Computed values

When a neutral vacancy on the Tl sublattice in cubic thallium monochloride (Fm-3m, cubic) (32-atom supercell, Cl-rich conditions) is calculated with SevenNet-l3i5 (machine-learned potential), the formation energy is -1.0 eV.

When a neutral As-on-Mn antisite in SrMn2As2 (P-3m1) (under -1.6% of biaxial strain in the (0001) plane (on the ordered crystal's own axes), 30-atom cell, from the pure elements) is calculated with SevenNet-0 (machine-learned potential), the formation energy is 0.4 eV.

We ran rev-vdW-DF2 on a neutral Pb vacancy in PbCdBr4 (P2/m) (24-atom cell, from the pure elements) and found that its formation energy is 4.1 eV.

We ran AM05 on a neutral Li interstitial in ThHf2O6 (P-31m) (27-atom cell, from the pure elements) (remark: doubtful: it includes the strain energy of another functional's geometry) and found that its formation energy is 0.8 eV.

When a neutral vacancy on the N sublattice (site 3 of 3) in monoclinic HfZr<sub>4</sub>C<sub>2</sub>N<sub>3</sub> (Cm, monoclinic) (supercell size: 30 atoms, reference: pure elements) is calculated with PET-OMat-S (machine-learned potential), the formation energy is 3.4 eV.

When a neutral Al interstitial in LaYAl6 (P-6m2) (48-atom cell, from the pure elements) is calculated with PBEsol, the formation energy is 2.3 eV.

We ran MS2 on a neutral Al-on-La antisite defect in tetragonal LaAlSi (I4<sub>1</sub>md, tetragonal) (supercell size: 30 atoms, reference: pure elements) (remark: doubtful: it includes the strain energy of another functional's geometry) and found that its formation energy is 4.0 eV.

When a neutral Mg vacancy in perovskite KMgF3 (Pm-3m) (40-atom cell, from the pure elements) is calculated with SevenNet-0+D3(BJ) (machine-learned potential), the formation energy is 12.2 eV.

We ran MACE-MPA-0 (machine-learned potential) on a neutral native In interstitial in rhombohedral ordered CdIn<sub>0.5</sub>Ga<sub>1.5</sub>O<sub>4</sub> (R-3m, rhombohedral) (supercell size: 28 atoms, reference: pure elements) and found that its formation energy is 4.5 eV.

When a neutral Mg interstitial in orthorhombic MgSiN2 (Pna21) (32-atom cell, from the pure elements) is calculated with PBE+D3 (remark: doubtful: it includes the strain energy of another functional's geometry), the formation energy is 7.0 eV.

When a neutral vacancy on the Zr sublattice in AlB2-type zirconium boride (24-atom supercell, Zr-rich conditions) is calculated with PET-OMat-S (machine-learned potential), the formation energy is 5.3 eV.

We ran PET-OMat-S (machine-learned potential) on a neutral vacancy on the Se sublattice in orthorhombic cadmium(II) selenide (Cmc2<sub>1</sub>, orthorhombic) (biaxially strained by -0.8% in the (11-20) plane, supercell of 32 atoms, cadmium-rich) and found that its formation energy is 1.1 eV.